1. Mn-doped Σ5 (001) twist grain boundary in bcc Mo, areal solute density 1/0.99 nm⁻²: DFT (r2SCAN) (remark: only its sign was checked against measurements) Rice-Wang change in the work of separation per solute atom (negative if embrittling) (solute at its most stable site on either fracture surface) -0.73 eV, change in the work of separation per area (solute at its most stable site on either fracture surface) -0.12 J/m²
2. gaseous Ru(vtms)(CO)4⁺, doublet, cation of: tetracarbonyl(vinyltrimethylsilane)ruthenium: ωB97X-D3(BJ) lowest Hirshfeld spin population on one carbonyl ligand 0.06, highest Hirshfeld spin population on one carbonyl ligand 0.08
3. orthorhombic Hf0.5Zr0.5O2 between TiN(111) electrodes, Zr atom (bonded to 7 O at 2.02 to 2.41 Å; 4.0 Å from the defect's centre; 2.7 Å into the orthorhombic Hf0.5Zr0.5O2 from the electrode's outer plane that the polarization points towards) at Cl on O's site (1.6 Å into the orthorhombic Hf0.5Zr0.5O2 from the electrode's outer plane that the polarization points towards) in a stack: DFT (r2SCAN) (remark: one small model of the interface; includes a wider rearrangement of the stack; atoms move off their sites; the stack's own moments are left out) Bader charge of Zr (ground state) 2.60 e, gain of electrons on the atom with a core hole (in the bands within about 1 eV of the Fermi level) 1.10
4. Ta at the [001] Σ17 (410) symmetric tilt GB in fcc Cu, sitting substitutionally on Cu positions, solute excess counted as 1.26 solute atoms per nm²: DFT (r2SCAN) shortest Ta-Cu distance 2.65 Å, Bader charge of the Ta solute 1.27 e, expansion normal to the boundary, relative to the clean one 0.01 Å
5. amorphous In-Ga oxide (In:Ga = 2:1), O atom (bonded to 3 In and 1 Ga; 3.28 Å from the defect) at an O vacancy (charge 0; the missing O was bonded to 2 In and 1 Ga; nearest metals In at 1.7 Å, In at 1.9 Å, Ga at 2.0 Å, In at 3.6 Å and In at 3.8 Å): DFT (r2SCAN) (remark: such values missed their lab check; a learned potential made the glass) quadrupole coupling C_Q of ¹⁷O -4.58 MHz, field-gradient asymmetry η 0.62
6. H2O2 adsorbed on fluorinated bixbyite Y2O3(111), with 3.1 bridging F per nm², coverage 0.52 per nm², reacted: split into O2H (on Y) and H (on O), 1 O-H bond opened: RPBE-D3//r2SCAN+rVV10 (remark: not checked against measurements; other products may be lower) reactive adsorption energy from the gas (negative if exothermic) -1.85 eV
7. amorphous In-Ga mixed oxide with a molar In-to-Ga ratio of 3:1, In atom (bonded to 5 O; 2.44 Å from the defect) at an O vacancy (charge +2; the missing O was bonded to 3 In; nearest metals In at 2.2 Å, In at 2.3 Å, In at 2.4 Å, Ga at 3.6 Å and Ga at 3.8 Å): DFT (r2SCAN) (remark: such values missed their lab check, which had only other elements; a learned potential made the glass; includes a lasting rearrangement of the glass) quadrupole coupling C_Q of ¹¹⁵In 288 MHz, field-gradient asymmetry η 0.22
8. amorphous Ga-Zn mixed oxide with a molar Ga-to-Zn ratio of 5:1, Ga atom (bonded to 5 O; 3.57 Å from the defect) at an O vacancy (charge +2; the missing O was bonded to 3 Ga; nearest metals Ga at 1.8 Å, Ga at 1.9 Å, Ga at 2.6 Å, Ga at 3.2 Å and Ga at 3.3 Å): HSE06 on r2SCAN geometries (remark: such values missed their lab check; a learned potential made the glass; includes a lasting rearrangement of the glass) quadrupole coupling C_Q of ⁷¹Ga 15.1 MHz
9. MgZn$_{3}$Se$_{4}$ in P$\bar{4}$3m, Cr at an interstitial site, alloy with an ordered atomic arrangement: DD-RSH-CAM (remark: a lower state may be missing; a further charge may be stable; this method missed its lab check) highest stable charge 2 e, lowest stable charge 0.00 e
10. an extra Ni atom in amorphous LaAlO3, mean over cells' lowest sites: HSE06 on r2SCAN geometries (remark: not checked against measurements; a learned potential made the glass) transition level above valence band (+3/+2) 0.57 eV, transition level above valence band (+2/+1) 2.86 eV, transition level above valence band (+1/0) 3.67 eV
11. As on W's site in free-standing monolayer 2H-WS2: rev-vdW-DF2 (remark: not checked against measurements) formation energy when neutral (from solid As and bcc W) 5.38 eV
12. bare β-Si3N4(0001), reaction ZrCl4 → ZrCl3* + Cl* (dissociative adsorption), calculated in a cell of 1.50 square nanometers: rev-vdW-DF2//r2SCAN+rVV10 (remark: r2SCAN+rVV10 missed its lab check on barriers; a higher saddle may lie on the way; other bonds change too) activation barrier (from the adsorbed state) 1.86 eV, transition-state energy (relative to the separated reactants) -3.65 eV, reverse barrier 1.93 eV
13. α-As2Te3 in C2/m, Se on Te's site, on the 4i site with 3 As neighbours at a mean 2.80 Å: DD-RSH-CAM (remark: a further charge may be stable; this method missed its lab check) only stable charge 0.00 e
14. bare TiO$_{2}$(101) (anatase), band of the Ti-O stretch of O bonded to Hf and two Ti (mixed with the symmetric Hf-O stretch of O bonded to Hf and two Ti; one mode per cell) at the reacting site after the step HfCl4 → HfCl3* + Cl*, cell covering 1.2 square nanometres: rev-vdW-DF2 (remark: such values missed their lab check in r2SCAN+rVV10; the product may have lower forms) harmonic wavenumber 662 cm-1
15. amorphous In-Ga mixed oxide with a molar In-to-Ga ratio of 1:5, 10 non-hydroxyl O atoms (those within 4 Å of the defect) at interstitial H (charge -1; as a hydroxyl; nearest metals Ga at 2.4 Å, In at 2.6 Å, Ga at 2.6 Å, Ga at 2.9 Å and In at 3.2 Å): DFT (r2SCAN) (remark: not checked against measurements; a learned potential made the glass; metals trap two of the electrons, and in HSE06 such forms are almost never as stable as charge +1; includes a lasting rearrangement of the glass; without the cell's charged background, about 0.2 eV higher per unit of positive charge) mean initial-state O 1s binding-energy shift (relative to the same atoms without the defect) 0.09 eV
16. [Hf(C$_{2}$H$_{2}$O$_{3}$)(OH)$_{4}$]2- (solvent: water), distorted octahedral, singlet, ligand bound by 1 alcohol O and 1 carboxyl O; ligand, in any protonation state: glycolate: B3LYP-D4/C-PCM with no outer waters bond length from Hf to the ligand's alcohol O 2.085 Å, bond length from Hf to the ligand's carboxyl O 2.268 Å, shortest bond length from Hf to hydroxide 2.071 Å, longest bond length from Hf to hydroxide 2.096 Å